DFT results

Crystal	Symmetry	Case	Theory	Remark	Result
RhPd2Au3Be4(001) surface	No. 38	-	the study of adsorption in HSE06+D4 (starting from r2SCAN's structures)	-	adsorption energy of H by HSE06+D4 -0.42 eV
Ag15CdMnIn15Se16S16	No. 3	-	r2SCAN+rVV10	the magnetic order is undecided	magnetic moment 0.08 μB/atom
RbMo5O8	C2/m	-	r2SCAN+U	-	bulk modulus 88 GPa
KBaScMoO6(211) surface	No. 129	-	r2SCAN	-	surface energy 1.02 J/m2
CsRbIn2Sb2Te2	No. 14	-	r2SCAN+rVV10	-	magnetic moment 0.00 μB/atom
ZnBe3Te4	No. 31	-	HSE06	-	computed least direct gap 2.77 eV; computed band gap with spin-orbit coupling 2.25 eV; density 5.24 g/cm³; energy above competing phases 16 meV/atom
CsLaAu2Bi2	No. 194	-	r2SCAN	-	magnetic moment 0.00 μB/atom
Sr11CdSn12O24	No. 38	-	HSE06+D3	-	computed band gap 1.62 eV
Na3ScGe2Se6	No. 5	-	r2SCAN+rVV10	-	bulk modulus 30 GPa
Ti2Fe4BeAl(001) surface	No. 123	-	r2SCAN	-	surface energy 2.04 J/m2
HfTaNbC3	P3m1	dilute Cu solute	r2SCAN	-	heat of solution of Cu 2.90 eV; heat of solution of Cu at saturation 2.90 eV; change of volume by one atom of Cu 8.7 Å³; excess of the heat at saturation over that from the element 0.00 eV
NaAg2MgZnGa3S8	No. 3	-	r2SCAN	-	density 3.77 g/cm³; energy above competing phases 41 meV/atom; cohesive energy 3.53 eV/atom
KMg2V4Si8O24	No. 12	-	r2SCAN	-	density 3.22 g/cm³; energy above competing phases 20 meV/atom; cohesive energy 6.17 eV/atom; states at Fermi level 0.27 per eV per atom
Cs3Sr2F7	No. 139	-	r2SCAN+rVV10	-	volume 22.4 Å³/atom
LaMg2Ni9	R-3m	(10-14) surface	r2SCAN	-	surface energy 1.78 J/m2
BiW2S4Cl3(2-1-12) surface	No. 149	-	r2SCAN	-	surface energy 0.75 J/m2
Ca4Al6O12(O2)	No. 42	-	HSE06	-	formation energy -3.02 eV/atom
Ti16NbRu15	Fm-3m	(110) surface	r2SCAN	-	surface energy 2.75 J/m2
Sc2Hf2N3F2	No. 166	-	r2SCAN	-	volume 12.0 Å³/atom
BaSc4Ru3Ge	No. 129	-	r2SCAN	-	magnetic moment 0.00 μB/atom
Pd18P23S13	No. 1	-	r2SCAN, for its lowest face	-	surface energy 0.08 J/m²; work function 4.76 eV
BeMoO4	No. 82	-	DD-r2SCANH with spin-orbit coupling	-	excess of the least direct gap over the band gap by DD-r2SCANH 0.18 eV
Fe6Ge2B	No. 189	-	r2SCAN	-	largest atomic moment 2.51 μB; magnetisation 1.56 T; size of the spin polarisation at Fermi level 72 %; lead of parallel spins over the best other order 38 meV per magnetic atom
BaSi4O9	No. 188	-	r2SCAN	-	computed band gap 5.04 eV
Bi8Sc7Ir(BO3)16	R-3	-	r2SCAN	-	bulk modulus 154 GPa
La2GaIrO6	No. 14	-	r2SCAN	-	magnetic moment 0.00 μB/atom
D03 Fe3Co	Fm-3m	dilute Cu solute	r2SCAN	-	heat of solution of Cu 0.50 eV; heat of solution of Cu at saturation 0.50 eV; change of volume by one atom of Cu 0.7 Å³; excess of the heat at saturation over that from the element 0.00 eV
Al3F11	No. 12	-	HSE06	-	computed band gap 6.94 eV
GaAl3As4	No. 215	-	r2SCAN+rVV10	-	shear modulus 45 GPa; Young's modulus 113 GPa
La2GaAlO6	No. 148	-	DD-RSH-CAM with spin-orbit coupling	-	computed band gap 6.78 eV
Hf2B2O7	No. 62	-	HSE06	-	static dielectric constant 13.4
Ba3Ge2Si2Te	No. 11	-	r2SCAN	-	electronic permittivity by r2SCAN 8.07